Computed values

Crystal & Symmetry & System & Method & Remark & Result \\
\hline
HgMgO2 & R-3m, No. 166 & - & PBEsol & - & V/N 13.3 Å3/atom \\
GePtZr & P63mc, No. 186 & - & r2SCAN & - & cell length a 4.298 Å; length of lattice vector c 6.746 Å; theoretical density 11.05 g/cm3; average nearest-neighbour interatomic distance 2.628 Å \\
La2Cu & I4/mcm & - & LDA & doubtful: it relaxed to a cell whose proportions differ from the given one's by over 8% & electronic DOS in a window of about ±0.2 eV centered on the Fermi energy 1.210 states/eV per atom \\
HgMn3Te4 & R3m, No. 160 & - & HSE06 & not the ground state & maximum local spin moment 4.707 μ_B \\
Al5InAs6 & P-31m & -2% uniaxial strain along [1-100] & HSE03 & - & electronic DOS in a window of about ±0.4 eV centered on the Fermi energy 0.251 states/eV per atom; strain energy per atom 2.254 meV atom⁻¹; stress along the uniaxial loading direction (positive for tension) -1.921 GPa \\
Al3Hf2Mo & R-3m, No. 166 & - & rSCAN & doubtful: it includes the strain energy of another functional's geometry & enthalpy of formation -0.46 eV atom⁻¹ \\
BaCu2Pt3 & P6/mmm, No. 191 & - & HSE06 & - & V/N 18.2 Å3/atom \\
AuC4Cs3N4 & R3c, No. 161 & - & r2SCAN+SOC & - & enthalpy of formation -0.29 eV atom⁻¹ \\
CsO4Br & F-43m & - & RS-DDH & - & calculated direct band gap 8.325 eV \\
CdLi2Se3SiTe & Cm, No. 8 & - & HSE06 & - & calculated direct band gap 2.493 eV \\
ZnScSe2 & R-3m & - & SCAN & - & enthalpy of formation -1.10 eV atom⁻¹ \\
Cu4ErIn & F-43m, No. 216 & - & PBEsol & - & V/N 15.0 Å3/atom \\
ZnCd4SSe4 & Imm2 & - & WC & - & orientationally averaged effective hole mass (harmonic average) 0.190 m_e \\
Cu2GeZr & Fm-3m, No. 225 & - & HSE06 & - & electronic DOS in a window of about ±0.2 eV centered on the Fermi energy 0.335 states/eV per atom; mean Fermi speed 6.371 10⁵ m/s \\
AlAs2Sb & Cm, No. 8 & - & PET-OMAD-S (machine-learned potential) & - & bulk modulus 63 GPa \\
BaAgGaSn2 & I4mm & - & r2SCAN & - & basal-plane resistivity due to electron-phonon scattering at room temperature 17.83 μΩ-cm; phonon-limited electrical resistivity ρ_c at room temperature 54.12 μΩ-cm; electron-phonon coupling parameter 0.520; electron MFP at room temperature 7.683 nm \\